| Compound | Symmetry | Theory | Bethe–Salpeter N 1s photoabsorption cross section at the lowest-energy peak [Mb] |
|---|---|---|---|
| monoclinic (HF)₂(NF₃) | Cm, #8 | the Bethe-Salpeter equation for an X-ray absorption spectrum (on r²SCAN's bands) | 25.267 |
| triclinic (HF)₃(NF₃) | P1, #1 | the Bethe-Salpeter equation for an X-ray absorption spectrum (on r²SCAN's bands) | 24.445 |